Calculated properties

formula; symmetry; case; theory; remark; top optical phonon [cm-1]
MgPb2Se3; P-3m1; -2.4% biaxial strain in the (0001) plane; PBEsol; without LO-TO splitting; 238
NaLi2As; R3m; -; PBEsol; without LO-TO splitting; 441